Calculated properties

Ni(acac)2/B2H6 thermal ALD process for Ni on Ni(111), doses: 10 Pa for 2 s then 100 Pa for 10 s, with 5 s purges, acac: acetylacetonate / a mean-field microkinetic model on r2SCAN+rVV10//rev-vdW-DF2 (worse than guessing on published processes) (remark: this model missed its lab check; the model has no sink for the precursor's carbon, so any that stays limits growth; saturation is unsure, as dense layers rebuild the surface; no growth of Ni, with solid B13C2 favoured; that may be false, as this functional puts deposition too far uphill) / net Ni growth per cycle at 100 °C 0.00 atoms/nm²
thermal ALD of NiSi on Ni/Si-terminated NiSi(111) from Ni(dmap)2, then SiHCl3, then H2, doses: 10 Pa for 2 s then 100 Pa for 10 s then 100 Pa for 10 s, with 5 s purges, dmap: 1-dimethylamino-2-propoxide / a mean-field microkinetic model on RPBE//rev-vdW-DF2 (worse than guessing on published processes) (remark: this model missed its lab check; the precursor already loosens a ligand as it lands; the model has no sink for the precursor's carbon, so any that stays limits growth; saturation is unsure, as dense layers rebuild the surface; no growth of NiSi, with solid SiO2 favoured; that may be false, as this functional puts deposition too far uphill) / net Ni growth per cycle at 300 °C 0.14 atoms/nm² / net Si growth per cycle at 300 °C 0.00 atoms/nm²